Computed values

monoclinic bismuth trioxide (C2/c, no. 15)
functional: r2SCAN+rVV10
formation energy from the elements: -1.30 eV/atom
experiment: Bi2O3 (P21/c): formation enthalpy = -573.9 kJ/mol

CaBi (P63/mmc)
functional: PBE
formation energy from the elements: -0.78 eV/atom

orthorhombic ZrCuKS3 (Cmcm, no. 63)
functional: r²SCAN
formation energy from the elements: -1.49 eV/atom

monoclinic GaPO3 (P21, no. 4)
functional: r²SCAN
formation energy from the elements: -1.92 eV/atom

trigonal Ir2SrAs2 (P3221, no. 154)
functional: r²SCAN
formation energy from the elements: -0.72 eV/atom

hexagonal Cd3Pt2Sr (P6/mmm, no. 191), no spin
functional: r²SCAN
formation energy from the elements: -0.58 eV/atom

tetragonal NbTaB2O8 (I-4m2, no. 119)
functional: r²SCAN
formation energy from the elements: -2.86 eV/atom

rhombohedral CsGeSbCl6 (R3m, no. 160)
functional: r2SCAN+rVV10
formation energy from the elements: -1.33 eV/atom

Sr2NBr (R-3m)
functional: r²SCAN
formation energy from the elements: -1.52 eV/atom

rhombohedral Bi6PbTe10 (R-3m, no. 166)
functional: HSE06+D3
formation energy from the elements: -0.28 eV/atom
experiment: formation enthalpy = -333 kJ/mol (298 K)

orthorhombic disodium metasilicate (Cmc21, no. 36)
functional: r2SCAN+rVV10
formation energy from the elements: -2.58 eV/atom
experiment: formation enthalpy = -1518 kJ/mol (orthorhombic, 298 K)

monoclinic antimonyl bromide (C2/c, no. 15)
functional: r2SCAN+D4
formation energy from the elements: -1.11 eV/atom